rev-vdW-DF2 gives a Bi dopant on a Te site (BiTe) in orthorhombic Cs₂F₄OTe (Cmcm) (1/4 substitution) a net spin magnetization integrated over the cell of 1 μ_B and a largest local magnetic moment (spin contribution) of 0.720 μ_B.
MACE-MPA-0 (machine-learned potential) predicts that TiRu4Si3 (Pmmm) has an average volume per atom of 12.9 Å^3/atom.
HSE06 hybrid DFT predicts that rhombohedral Al₆C₃N₂ (R-3m) has a theoretical largest gap near E_F of 0.433 eV and a theoretical occupied-unoccupied gap of 0.433 eV.
DFT-LDA gives cubic MnNiSn(110) surface (F-43m) (4.1 Å thin film) (remark: doubtful) a spin polarization near the Fermi level of -42.79 %.